{"formula": "amorphous SiO2 surface bearing 4.1 OH groups per nm²", "case": "reaction O-H* + Mo(cht)(CO)3 → O-Mo(CO)3(cht·H)* (Mo(cht)(CO)3 = tricarbonyl(cycloheptatriene)molybdenum) at a full inhibitor layer of trimethoxy(propyl)silane (bound by Si(nPr)(OMe)3 + H* → SiC5H13O2* + CH4O; 2.8 per nm²), less one molecule per cell,, lateral cell area: 1.45 nm²", "xc": "optB88-vdW//r2SCAN+rVV10", "remark": "not checked against measurements; an unconfirmed saddle; one patch of a glass that a learned potential made; the slab has a lower form", "transition-state energy (relative to the separated reactants) [eV]": 0.25, "activation barrier (from the adsorbed state) [eV]": 1.48, "shift of the transition-state energy by the inhibitor (inhibited less uninhibited surface, each at its best site) [eV]": 0.51}